Calculations on AgYOSe (space group No. 129) with r²SCAN yield an electron mass (in the ab plane) of 0.26 m_e and an electron mass (along c) of 0.33 m_e.
Calculations on the cesium potassium manganese chloride Cs3KMn2Cl8 (space group No. 164) with r²SCAN+U+rVV10 yield an electron mass (in the ab plane) of 0.56 m_e and an electron mass (along c) of 0.62 m_e.
Calculations on the rubidium osmium bromide Rb3Os2Br9 (space group No. 194) with r²SCAN+rVV10 yield an electron mass (in the ab plane) of 2.3 m_e and an electron mass (along c) of 23 m_e.
Calculations on the cesium rubidium uranium sulfide Cs2RbUS4 (space group No. 10) with r²SCAN+rVV10 yield an electron mass (along b) of 7.8 m_e.
With r²SCAN, we obtain for ScCuSrTe2S (space group No. 63) an electron mass (along a) of 0.32 m_e, an electron mass (along b) of 0.65 m_e and an electron mass (along c) of 0.92 m_e.
Calculations on the lithium thallium niobium sulfide Li2TlNbS4 (space group No. 121) with r²SCAN yield an electron mass (in the ab plane) of 2.0 m_e and an electron mass (along c) of 1.3 m_e.
With r²SCAN, we obtain for the barium gallium oxide BaGa2O4 (space group No. 36) an electron mass (along c) of 0.36 m_e, an electron mass (along b) of 0.37 m_e and an electron mass (along a) of 0.41 m_e.
With r²SCAN, we obtain for Rb2MgNp3O12 (space group R-3m) an electron mass (in the ab plane) of 41 m_e.